According to r2SCAN, Na substituting for In (6-fold site) in Pt2In3 [P-3m1] (1 in 18) has a density of states within about 0.4 eV of the Fermi level of 0.227 states/eV per atom.
According to BEEF-vdW, a neutral tungsten monovacancy (site 2 of 3) in Ta2W3S9Se [R3m] (45 atoms per supercell) has a density of states within about 0.4 eV of the Fermi level of 0.306 states/eV per atom.
At the HISS+SOC level, Sb2SnSe5 [P1] shows a calculated widest gap near the Fermi level of 2.398 eV and a calculated gap between filled and empty levels of 2.398 eV.
According to r2SCAN+SOC, gallium replacing antimony in A15 V3Sb [Pm-3n] (on 1 of 8 sublattice sites) has a density of states within about 0.4 eV of the Fermi level of 0.894 states/eV per atom.
According to vdW-DF, chromium replacing manganese in PdBi2MnO6 [R3] (on 1 of 4 sublattice sites) (remark: not the ground state; doubtful: the moment doesn't fit the electron count, so bands are partly filled on this k-mesh) has a net spin moment of the cell of 10.26 μB and a largest spin moment on one atom of 2.866 μB.
At the HSE06 level, Hg3ZnTe4 [Amm2] shows a calculated widest gap near the Fermi level of 0.414 eV and a calculated gap between filled and empty levels of 0.414 eV.
At the r2SCAN level, HfZr4C5 [I4/mmm] shows a lattice constant a of 3.322 Å, a lattice constant c of 23.47 Å, a density of 7.734 g/cm³, a mean distance to the nearest neighbour of 2.337 Å and a shortest distance between two atoms of 2.325 Å.
According to SCAN+rVV10, Te substituting for S in Ag2Al2SSe3 [C2] (1 in 4) (remark: doubtful: it includes the strain energy of another functional's geometry) has a substitution energy of 1.35 eV.